Calculated properties

compound  symmetry  system  theory  ρ₀λ product (constant mean free path approximation) [×10⁻¹⁶ Ω m²]
fluorite-type PtAl2  Fm-3m  r2SCAN structure  LAK  8.19